{"formula": "α-germanium", "case": "C-N pair (C_{Ge}–N_{Ge}), trigonal C_3v center with net charge -1, cell parameters taken from experiment", "xc": "HSE06 hybrid DFT", "remark": "the cell may be too small", "mean bond length d_C–Ge from the defect C to its 3 nearest Ge atoms (64-atom host supercell, 1×1×1 k-mesh) [Å]": 1.933, "mean bond length d_N–Ge from the defect N to its 3 nearest Ge atoms (64-atom host supercell, 1×1×1 k-mesh) [Å]": 1.931}
{"formula": "fourth transition state in the aqueous cleavage of the Ti-O bond of Ti(OH)3-OSi(OH)3 (a cluster model of a silicate of Ti) by H2O2 (keeping its O-O bond)", "case": "3 further explicit waters, etchant at 1 mol/L, a path on which the metal first binds the new group; at this point: H transfer", "xc": "B3LYP-D4/C-PCM", "Ti-O bond distance (bond to the leaving group) [Å]": 2.114, "magnitude of the imaginary vibrational frequency [cm-1]": 686}
{"formula": "amorphous Hf0.5Zr0.5O2/amorphous SiO2 heterostructure", "case": "Zr atom (bonded to 6 O at 2.03 to 2.63 Å; 4.4 Å from the defect's centre; 6.0 Å into the amorphous Hf0.5Zr0.5O2 from the interface) at interstitial H (charge +1; 4.6 Å into the amorphous Hf0.5Zr0.5O2 from the interface) in a stack", "xc": "PBEsol ΔSCF on HSE06 geometries", "remark": "atoms' shifts narrowly missed their lab check; one small model of the interface", "ΔE_B(Zr 3d) referenced to the average line position inside the a-Hf0.5Zr0.5O2 layer without the defect [eV]": 0.40, "initial-state term of the Zr 3d XPS chemical shift, measured from the mean peak position within the amorphous Hf0.5Zr0.5O2 layer of the model without the defect [eV]": 0.47, "core-hole relaxation contribution to the Zr 3d chemical shift vs. the defect-free a-Hf0.5Zr0.5O2 interior average [eV]": -0.07}
{"formula": "trimolybdenum silicide", "sg": "Pm-3n", "case": "Bi diffusion via vacancies, substitutional on the Mo site, paired with V_Mo", "xc": "RPBE on r²SCAN geometries", "remark": "the same calculation in r2SCAN missed its lab check; an upper bound", "Q at fixed vacancy concentration [eV]": 1.35}
{"formula": "monoclinic hafnia", "sg": "P21/c", "case": "In-Nb pair (In_{Hf}–Nb_{Hf}), most stable geometry for each charge state", "xc": "HSE06 hybrid DFT", "remark": "not checked against measurements", "relaxation volume for q = -1, E_F at the VBM [Å³]": 2.1, "trace of the relaxation volume tensor for q = -1, E_F at the CBM [Å³]": 2.1}
{"formula": "2H-WSe2", "sg": "P63/mmc", "case": "N on Se's site next to Re on W's site, 2H polytype, at the measured lattice, charge 0", "xc": "r2SCAN meta-GGA", "average partial charge from Bader analysis of 2 tungsten atoms 2.4 Å away from the defect center [e]": 1.34, "net atomic charge from Bader analysis for one Se atom 2.5 Å from the center of the defect [e]": -0.45, "average partial charge from Bader analysis of 2 selenium atoms 2.7 Å away from the defect center [e]": -0.47, "average partial charge from Bader analysis of 2 selenium atoms 3.3 Å away from the defect center [e]": -0.47, "average partial charge from Bader analysis of 2 tungsten atoms 3.5 Å away from the defect center [e]": 1.12, "average partial charge from Bader analysis of 2 selenium atoms 3.5 Å away from the defect center [e]": -0.55}
{"formula": "elementary step CCHCHCHC* → CHCHCHC* + C* on an Mo/Si-terminated tetragonal MoSi2(110) slab", "xc": "harmonic transition-state theory on rev-vdW-DF2", "remark": "this method missed its lab check on barriers", "log10(k_1/s⁻¹), forward step, T = 200 °C": 1.4, "log10(k_1/s⁻¹), forward step, T = 300 °C": 3.5, "log10(k_1/s⁻¹), forward step, T = 400 °C": 5.0, "common logarithm of the rate constant of the back reaction in s⁻¹ per site, at 300 °C and unit coverages": 3.9}
{"formula": "β-Ga2O3", "sg": "C2/m", "case": "Sr on Ga's site, on the 4i site with 6 O neighbours at a mean 2.00 Å", "xc": "DD-RSH-CAM", "remark": "a charge may not be stable; the carriers may be the host's own; the host's gap may be too wide; this method missed its lab check", "transition level ε(0/+) measured from the VBM [eV]": 1.85, "transition level ε(0/+) measured down from the CBM [eV]": 3.87}
{"formula": "clean (111) surface of rhodium", "case": "band of the antisymmetric Rh-N stretch of N bonded to two C and two Rh (mixed with the skeletal bend at N bonded to two C and two Rh; one mode per cell) at the reacting site after the step SiMe3(NMe2) → SiMe3* + NMe2*, computational cell 1.0 nm² in area", "xc": "rev-vdW-DF2", "remark": "such values missed their lab check in r2SCAN+rVV10; the product may have lower forms", "harmonic normal-mode frequency [cm-1]": 409}
{"formula": "Ni2Si", "sg": "Pnma", "case": "added Ta atom, having taken the site of one Ni, which it pushed off", "xc": "r2SCAN meta-GGA", "q_Bader(Ta) [e]": 1.31, "μ(Ta) [μ_B]": 0, "defect relaxation volume [Å³]": 27.2, "minimum Ta-Si distance [Å]": 2.53, "minimum Ta-Ni distance [Å]": 2.61}
{"formula": "SiH(CH3)3(a) → Si(CH3)3(a) + H(a) on the Mo(110) surface with a preadsorbed fluorine density of 10.7 atoms/nm²", "case": "slab area 1.12 × 10⁻¹⁴ cm² per cell", "xc": "rev-vdW-DF2", "remark": "the layer has a lower arrangement that the search missed; the layer rearranges into a higher form than its reference, and a lower one may exist", "d(Si–H) at the transition state for the bond being cleaved [Å]": 2.02, "magnitude of the imaginary frequency at the transition state in the rigid-slab approximation [cm-1]": 152, "Bader charge on the adsorbate in the transition state (net) [e]": -0.01, "ZPE difference between transition state and initial state [eV]": -0.04}
{"formula": "CoCl2 on the Co/Si-terminated (100) surface of CoSi at an initial Cl coverage of 8.5 atoms nm⁻²", "case": "slab area 1.17 × 10⁻¹⁴ cm² per cell", "xc": "rev-vdW-DF2", "remark": "the surface itself rearranges; the layer rearranges into a higher form than its reference, and a lower one may exist; an adsorbed state may be short-lived", "Bader charge on the adsorbate (net) [e]": -0.49, "change in surface work function after adsorption [eV]": 0.39, "highest harmonic vibrational frequency of the adsorbate [cm-1]": 347}
{"formula": "Ni2Al3", "sg": "P-3m1", "case": "V_Ni–N complex, nearest neighbors of N: 4 Al", "xc": "r2SCAN meta-GGA", "remark": "rough, from a coarse k-mesh", "defect relaxation volume [Å³]": -0.9}
{"formula": "Ti2AlN", "sg": "P63/mmc", "case": "V_N–O complex", "xc": "PBEsol on rescaled r²SCAN geometries", "remark": "not checked against measurements", "log10 of the vacancy-to-host-atom ratio at which half of the oxygen is trapped at 100 °C": -35.0, "log10 of the vacancy-to-host-atom ratio at which half of the oxygen is trapped at 400 °C": -19.7, "log10 of the vacancy-to-host-atom ratio at which half of the oxygen is trapped at 800 °C": -12.5}
{"formula": "OH-terminated amorphous Al2O3 (7.2 OH nm⁻²)", "case": "O atom (bonded to C, and to Al of the surface; accepting an H bond from O) of intact adsorbed 2,2,6,6-tetramethyl-3,5-heptanedione (enol), adsorption density 0.45 nm⁻²", "xc": "r²SCAN+rVV10", "remark": "one small patch, and a learned potential made the glass; the surface is metastable, as it has a lower form", "interatomic distance between bonded O and C atoms [Å]": 1.26, "O–Al bond length to the surface [Å]": 1.89, "H-to-acceptor distance in the hydrogen bond received from oxygen [Å]": 2.04, "vertical offset Δz from the highest non-H atom of the pre-adsorption surface [Å]": -0.1}
{"formula": "gaseous Ir(allyl)(CO)2", "case": "name: (allyl)dicarbonyliridium", "xc": "binary-encounter-Bethe (BEB) theory on G0W0 levels//ωB97X-D3(BJ)", "remark": "not checked against measurements", "total ionization cross section at an incident electron energy of 8 eV [Å²]": 0.00221, "total ionization cross section at an incident electron energy of 10 eV [Å²]": 0.674, "total ionization cross section at an incident electron energy of 12 eV [Å²]": 1.98, "total ionization cross section at an incident electron energy of 15 eV [Å²]": 4.07, "total ionization cross section at an incident electron energy of 20 eV [Å²]": 8.33, "total ionization cross section at an incident electron energy of 30 eV [Å²]": 14.7}